Crystal & Space group & Theory & Formation energy from the elements [eV atom⁻¹] & measured \\
\hline
LiLaTe$_2$ & R$\bar{3}$m & r2SCAN+rVV10 & -1.59 & - \\
YCuBi2 & P4/nmm & r2SCAN & -0.47 & - \\
zinc(II) chloride (ZnCl$_2$) & P$\bar{3}$1m & r2SCAN & -1.27 & ZnCl2 (ZnCl2 type): formation enthalpy = -415 kJ/mol \\
CoPt3O6 & Cmmm & r2SCAN & -0.76 & - \\